First-principles data

hydrogenated amorphous silicon carbide (a-SiC:H, 42 at.% H, Si40C44H60 cell), one Ar atom, at the diffusion-path bottleneck for a single cell, surrounding ring of 9 Si and 9 C, nearest atom of the undisturbed glass 1.56 Å from the centre, closest gas–glass pair Ar–H at 2.09 Å; rev-vdW-DF2 on r²SCAN+rVV10 geometries (remark: not checked against measurements; the glass is a bond-switching model); gas permeation barrier, taken as the maximum insertion energy along the easiest path through the glass with respect to the free gas: 2.24 eV; migration energy E_m (deepest site to the peak of the lowest-barrier path across the glass): 2.54 eV
an isolated pair of neutral Na and Bi atoms, lowest electronic state found, relative to the separate atoms; scalar-relativistic r²SCAN (remark: not checked against measurements); pair potential V(r) at r = 0.25 Å: 8712.8 eV; pair potential V(r) at r = 0.3 Å: 5612.2 eV; pair potential V(r) at r = 0.35 Å: 3798.0 eV; pair potential V(r) at r = 0.4 Å: 2665.8 eV; pair potential V(r) at r = 0.45 Å: 1914.4 eV; pair potential V(r) at r = 0.5 Å: 1398.0 eV
clean Co(0001) surface, reaction Ru(tmm)(CO)3 → C7H5O3Ru* + H* (by C-H scission; Ru(tmm)(CO)3 = tricarbonyl(trimethylenemethane)ruthenium) at a full inhibitor layer of acetylacetone (enol) (bound by Hacac → C5H7O2* + ½ H2; 2.7 per nm²), less one molecule per cell,, 10 Pa gas pressure, 1.47 nm² cell; transition-state theory on rev-vdW-DF2//r²SCAN+rVV10 (remark: not checked against measurements; an unconfirmed saddle; the inhibitors move aside, over an unknown barrier; with estimated vibrations); Arrhenius activation energy for reaction from the adsorbed state (250 °C): 0.70 eV; lg(k/s⁻¹) for the reaction starting from the adsorbed state, 250 °C: 6.1; log10 of the reactive uptake coefficient at 250 °C: 0.0
dissociative electron attachment to gas-phase MoO2H2 yielding H⁻ and MoO2H; CCSD(T)//ωB97X-D3(BJ) (remark: not checked against measurements; some of this molecule's thresholds have a large triples correction); thermochemical threshold at 0 K: 2.32 eV
CoSi2 in Fm-3m, free-standing 0.42 nm diameter [100] nanowire, 6 atoms per repeat, as Co2Si4; PBEsol on rescaled r²SCAN geometries; maximum atomic magnetic moment: 0.56 μ_B; minimum atomic magnetic moment m_min (negative when opposite to the largest moment): 0.02 μ_B; summed site magnetic moments Σm_i per 6-atom cell: 1.20 μ_B
Ru(0001), with a quarter layer of O in hcp hollows (2×2), N atom (bonded to N) of intact adsorbed N2, coverage 0.99 per nm²; r²SCAN ΔSCF on r²SCAN+rVV10 geometries; N 1s core-electron binding energy (CEBE) from E_F on a scale anchored to one measured line: 398.81 eV
an isolated pair of neutral P and Pd atoms, lowest electronic state found, classical scattering by the repulsive part of the potential, by centre-of-mass energy; scalar-relativistic LDA (remark: not checked against measurements); momentum-transfer cross section at 100 eV: 3.58 Å²; momentum-transfer cross section at 300 eV: 2.29 Å²; momentum-transfer cross section at 1000 eV: 1.18 Å²; momentum-transfer cross section at 3000 eV: 0.573 Å²
adsorbed HF on Co/Si-terminated CoSi(100); detailed balance with unit sticking on optB88-vdW//rev-vdW-DF2 (remark: the same calculation in rev-vdW-DF2 missed its lab check on binding energies); log10(k_d/s⁻¹) for desorption at 200 °C: 11.5; log10(k_d/s⁻¹) for desorption at 300 °C: 11.9; log10(k_d/s⁻¹) for desorption at 400 °C: 12.1